Computed values

We ran HSE06 on r2SCAN+rVV10 geometries on tetragonal (P42/nmc) HfO2 with Gd on 6.25% of the cation sites and Nb on 6.25% of the cation sites (stress-free, one quasi-random Hf28Gd2Nb2O64 cell) (remark: not checked against measurements; the tetragonal cell is distorted, and is tetragonal only on average; 4f levels left out) and found that its calculated band gap (counting any defect levels) is 4.91 eV.
When a 5-layer stack of WSe2 in AbA BcB AbA BcB CbC stacking (stacking order: bottom → top, anions: uppercase) is calculated with HSE06 on r2SCAN+rVV10 geometries (remark: not checked against measurements), the calculated band gap is 1.64 eV.
We ran HSE06 on r2SCAN+rVV10 geometries on the polar Pca2₁ phase of Hf0.5Zr0.5O2 with 6.25 cat.% Gd and compensating vacancies on 1.56% of O sites ((111) epitaxial film, biaxial strain of +1%, alloy modelled by one Hf15Zr15Gd2O63 SQS, spatially uniform switching where the spacer layers turn polar and the polar layers turn into spacers) (remark: 4f levels left out) and found that its calculated band gap (at the transition state) is 5.18 eV.
We ran HSE06 on r2SCAN+rVV10 geometries on tetragonal (P42/nmc) Hf0.5Zr0.5O2 with La on 6.25% of the cation sites and compensating vacancies on 1.56% of the O sites (clamped to the polar phase's (111) plane at +2% biaxial strain, in its own lowest orientation, one quasi-random Hf15Zr15La2O63 cell) (remark: not checked against measurements; the tetragonal cell is distorted, and is tetragonal only on average) and found that its calculated band gap (counting any defect levels) is 5.29 eV.
We ran DD-PBE0 on r2SCAN+rVV10 geometries on a perovskite SrTiO3 supercell of 4 formula units with 2 Sr replaced by Y and another 1 Sr removed (lowest in energy of the configurations tested, no applied stress, space group Pm) (remark: not checked against measurements) and found that its calculated band gap is 4.17 eV.
When scandium and tantalum co-doped Hf0.5Zr0.5O2, monoclinic P21/c polymorph, 3.12% and 3.12% of cation sites respectively (unstressed, disorder represented by a single Hf15Zr15ScTaO64 quasirandom cell) is calculated with HSE06 on r2SCAN+rVV10 geometries (remark: not checked against measurements), the calculated band gap (counting any defect levels) is 5.19 eV.
When indium-doped wurtzite GaN (4.17% of cation sites) (unstressed, disorder represented by a single Ga46In2N48 quasirandom cell) is calculated with LDA (remark: the same calculation in HSE06 missed its lab check), the calculated band gap (counting any defect levels) is 1.97 eV.
When a parallel-stacked CdBr2 (top)/InSe (bottom) bilayer in the AbbA CaB configuration (sites labeled bottom to top, uppercase for anions and lowercase for cations, strained to the same lattice parameter) is calculated with HSE06 on r2SCAN+rVV10 geometries (remark: not checked against measurements), the calculated band gap is 2.37 eV.
We ran HSE06 on r2SCAN+rVV10 geometries on Mg/Ti co-substituted wurtzite AlN with cation-site fractions of 8.33% Mg and 8.33% Ti ((0001) film, +3% biaxial strain, one Al40Mg4Ti4N48 SQS) (remark: this method missed its lab check) and found that its calculated band gap (counting any defect levels) is 3.03 eV.
We ran HSE06 on r2SCAN+rVV10 geometries on boron-doped wurtzite AlN (4.17% of cation sites) ((0001) film, +3% biaxial strain, one Al46B2N48 SQS) (remark: this method missed its lab check) and found that its calculated band gap (counting any defect levels) is 5.05 eV.
We ran r2SCAN+rVV10 on Sc:ZrO2 in the antipolar Pbca phase, 6.25 cation% Sc, with compensating V_O on 1.56% of O sites (epitaxially strained to the (111) plane of the polar phase at -3% biaxial strain, in its own lowest-energy orientation, single Zr30Sc2O63 SQS) (remark: not checked against measurements) and found that its calculated band gap (counting any defect levels) is 3.70 eV.
We ran HSE06 on r2SCAN+rVV10 geometries on zincblende ZnO with 25% Sr cation substitution (unstressed, disorder represented by a single Zn36Sr12O48 quasirandom cell) (remark: this method missed its lab check) and found that its calculated band gap (counting any defect levels) is 2.92 eV.
When wurtzite Al0.67Sc0.33N with La on 16.7% of the cation sites ((0001) film at -3% biaxial strain, one quasi-random Al24Sc16La8N48 cell) is calculated with HSE06 on r2SCAN+rVV10 geometries (remark: this method missed its lab check), the calculated band gap (counting any defect levels) is 3.25 eV.
We ran HSE06 on the polar Pca2₁ phase of ZrO2 with 18.8 cat.% Gd and compensating vacancies on 4.69% of O sites (unstressed, disorder represented by a single Zr26Gd6O61 quasirandom cell) (remark: not checked against measurements; the polar phase is strongly distorted; a more distorted form of the stress-free polar phase is lower; 4f levels left out) and found that its calculated band gap (counting any defect levels) is 5.02 eV.
We ran HSE06 on r2SCAN+rVV10 geometries on layered hexagonal Ga0.75Sc0.25N doped with 4.17 cat% B, held flat (unstressed, disorder represented by a single Ga34Sc12B2N48 quasirandom cell) (remark: this method missed its lab check) and found that its calculated band gap (counting any defect levels) is 2.81 eV.
When polar orthorhombic (Pca21) HfO2 with uncompensated vacancies on 1.56% of the O sites ((001) film at -2% biaxial strain, Hf32O63 cell, uniform polarization reversal through the tetragonal structure) is calculated with HSE06 on r2SCAN+rVV10 geometries, the calculated band gap (at the transition state) is 2.66 eV.
When Hf0.5Zr0.5O2:Sn (37.5 cat%) in the monoclinic P21/c phase (unstressed, disorder represented by a single Sn12Hf10Zr10O64 quasirandom cell) is calculated with GGA-PBEsol (remark: not checked against measurements; the monoclinic phase is strongly distorted), the calculated band gap (counting any defect levels) is 3.01 eV.
When Hf0.5Zr0.5O2:(Ca,Nb) in the polar Pca2₁ phase, on 6.25% and 12.5% of cation sites respectively (unstressed, disorder represented by a single Hf13Zr13Nb4Ca2O64 quasirandom cell) is calculated with HSE06 on r2SCAN+rVV10 geometries (remark: not checked against measurements), the calculated band gap (counting any defect levels) is 4.41 eV.
When Ca/Si co-substituted wurtzite AlN with cation-site fractions of 16.7% Ca and 16.7% Si ((0001) film, -3% biaxial strain, one Al32Ca8Si8N48 SQS) is calculated with HSE06 on r2SCAN+rVV10 geometries (remark: this method missed its lab check), the calculated band gap (counting any defect levels) is 3.86 eV.
When wurtzite AlN with In on 33.3% of the cation sites ((0001) film at -3% biaxial strain, one quasi-random Al32In16N48 cell) is calculated with LDA (remark: the same calculation in HSE06 missed its lab check), the calculated band gap (counting any defect levels) is 2.12 eV.
When the polar Pca2₁ phase of ZrO2 with 12.5 cat.% Yb and compensating vacancies on 3.12% of O sites (0 GPa, one Zr28Yb4O62 quasirandom supercell, lowest of the unconstrained ferroelectric switching paths found, 32 formula units) is calculated with HSE06 on r2SCAN+rVV10 geometries (remark: 4f levels left out), the calculated band gap (at the transition state) is 5.26 eV.
When tetragonal (P42/nmc) ZrO2:Mg with Mg at a cation-site fraction of 6.25% and compensating V_O at an O-site fraction of 3.12% (unstressed, disorder represented by a single Zr30Mg2O62 quasirandom cell) is calculated with HSE06 (remark: not checked against measurements), the calculated band gap (counting any defect levels) is 5.68 eV.
We ran HSE06 on r2SCAN+rVV10 geometries on a 5-layer stack of BN in Ab Ba Cb Bc Cb stacking (stacking order: bottom → top, anions: uppercase) (remark: not checked against measurements) and found that its calculated band gap is 5.53 eV.
We ran HSE06 on r2SCAN+rVV10 geometries on AlN in the NaCl (B1) structure containing 4.17% magnesium and 2.08% vanadium on the metal sites (unstressed, disorder represented by a single Al45Mg2VN48 quasirandom cell) (remark: this method missed its lab check) and found that its calculated band gap (counting any defect levels) is 1.54 eV.